Compound; Space group; Theory; Result
TiSn2V3(PO4)6; P1; r2SCAN+U shifted to the HSE06 gap; "long-wavelength refractive index 1.92; ε_inf 3.67; index of refraction at 589 nm 1.33; optical birefringence (λ → ∞) 0.112; birefringence Δn at 589 nm 0.710; energy at which direct absorption first reaches 1 per micrometre 1.88 eV"
NaInGe2Cl8; P-1; r2SCAN+rVV10 shifted to the HSE06 gap; "long-wavelength refractive index 1.93; ε_inf 3.71; index of refraction at 589 nm 1.99; optical birefringence (λ → ∞) 0.095; birefringence Δn at 589 nm 0.122; Abbe value 19"